DFT results

| Compound | Case | Theory | Remark | Impurity-induced excess boundary resistance (resistance × area) [fΩ m²] | Areal resistance [fΩ m²] | Mean probability of electron backscattering at the interface [%] | Conductance per area from the Landauer formula [×10¹⁵ S/m²] |
|---|---|---|---|---|---|---|---|
| Ta at the Σ7(321)[-111] symmetric tilt GB in bcc Mo | Mo-site substitution, solute areal density 2.69 nm⁻² | LAK + Landauer transport | the same calculation in r2SCAN missed its lab check on pure metals' clean boundaries; may not be converged | 0.080 | 0.882 | 50.2 | 0.5694 |
| Cl at the Σ11 STGB (boundary plane (332), tilt axis [1-10]) in fcc Cu | Cu-site substitution, solute areal density 0.83 nm⁻² | LAK + Landauer transport | the same calculation in r2SCAN missed its lab check on pure metals' clean boundaries; may not be converged | 0.092 | 0.279 | 23.8 | 0.8536 |
| Ag at the (10-11)[1-210] symmetric tilt grain boundary in hcp Ru | substituting for Ru, 2.53 solute atoms per nm² | LAK + Landauer transport | the same calculation in r2SCAN missed its lab check on pure metals' clean boundaries; may not be converged | 0.186 | 0.474 | 43.5 | 0.9190 |